DFT results

[MACE-MPA-0 (machine-learned potential)] cubic Mo1 Ni7 (Fm-3m, cubic): Voigt–Reuss–Hill shear modulus = 88.55 GPa, E_VRH = 234.3 GPa, elastic stiffness coefficient c11 = 291.9 GPa, elastic stiffness coefficient c12 = 185.0 GPa, elastic stiffness coefficient c44 = 124.2 GPa, Poisson's ratio (Voigt–Reuss–Hill average) = 0.323
[HSE06] cubic STO (Pm-3m, cubic), [001]–[110] shear strain: +3%: computed band gap = 3.24 eV [measured: unstrained SrTiO3 (Pm-3m): band gap 3.2 eV (bulk)]